Calculated properties

glassy InGaZnO₄, Ga atom (neighbours O at 1.79, 1.85 and 1.90 Å; nearest metal Ga at 3.00 Å; 1.89 Å from the defect) with the most spin in its sphere at an O vacancy (charge +1; the missing O was bonded to 1 In, 1 Ga and 2 Zn; nearest metals Ga at 1.9 Å, Zn at 2.2 Å, Zn at 2.3 Å, In at 2.4 Å and Zn at 3.3 Å) by HSE06 on r²SCAN geometries (remark: a learned potential made the glass; it may ionize in a larger cell; this form is never the stable one in HSE06) -> s-orbital spin population in the atom's PAW sphere 0.088 electrons, α minus β p-electron population in the atom's PAW sphere 0.102 electrons, d contribution to the atomic spin moment inside the PAW sphere 0.011 electrons